{"formula": "nitrogen diffusion via the O–Si⁴⁺–O path around site 31 (∠Si–O–Si = 157° and 141°) in Si(001)/SiO2 interface model B", "xc": "PET-MAD (a learned potential)", "energy after the jump minus energy before [eV]": 0.658, "migration barrier [eV]": 2.13}
{"formula": "Te hopping along Si³⁺-O-Si³⁺ at a Si(110)/SiO2 interface, model C (across 24: Si-O-Si 141°) at -0.1% strain", "xc": "PET-MAD (a learned potential)", "energy after the jump minus energy before [eV]": 0.256, "migration barrier [eV]": 0.419}